Computed values

wurtzite ZnO, Rh_Zn, charge 0, spin 3/2, about C3v symmetry, nucleus: Zn with 4 O at 1.96 to 1.98 Å, 3.24 Å from the atom with the most spin, mean of 3 alike by r2SCAN on HSE06 geometries (remark: the isotropic part lacks core polarization) → isotropic ⁶⁷Zn hyperfine coupling a -1.08 MHz, axial ⁶⁷Zn hyperfine coupling b (A∥ = a + 2b) -0.15 MHz
diamond cubic Si (space group Fd-3m), Bi_Si-Zn_Si complex, charge 0, spin 1/2, about Cs symmetry, nucleus: Zn with 3 Si at 2.33 to 2.44 Å and 1 Bi at 2.66 Å, part of the defect, 2.44 Å from the atom with the most spin by PBEsol on HSE06 geometries (remark: probably depends on the cell's size; the isotropic part lacks core polarization) → isotropic ⁶⁷Zn hyperfine coupling a -4.86 MHz, axial ⁶⁷Zn hyperfine coupling b (A∥ = a + 2b) 6.82 MHz
hexagonal GaN, Zn_Ga-v_N complex, charge +1, spin 1/2, about Cs symmetry, nucleus: Zn with 3 N at 1.95 to 1.96 Å, part of the defect, 3.5 Å from the atom with the most spin by r2SCAN on HSE06 geometries (remark: this charge is never the stable one; the isotropic part lacks core polarization) → isotropic ⁶⁷Zn hyperfine coupling a -6.04 MHz, axial ⁶⁷Zn hyperfine coupling b (A∥ = a + 2b) 3.43 MHz